Th4PaPt4Cd in P4/m by DFT-r2SCAN (remark: the magnetic order is undecided) => magnetic moment 0.1 μB/atom
Mg$_{5}$Fe$_{3}$H$_{20}$ in I$\bar{4}$m2, #119 by DFT-r2SCAN => magnetic moment 0.0 μB/atom
Cs$_{4}$CuGaTe$_{4}$ in I222, #23 by r2SCAN+rVV10 => magnetic moment 0.0 μB/atom
Ni2AlSi in P63/mmc by DFT-r2SCAN => magnetic moment 0.0 μB/atom